Simulation summary

DD-PBE0 on HSE06 geometries predicts that Re on Ga's site in InGaZnO4 (P2/m) (Ga and Zn ordered in rows, charge +2, spin 1, about Cs symmetry, nucleus: Re with 5 O at 1.81 to 2.10 Å, part of the defect and with the most spin) (remark: transition-metal guests' couplings missed their lab check; the orbital term is left out, and may be large) has an axial ¹⁸⁷Re hyperfine coupling b (A∥ = a + 2b) of 117 MHz.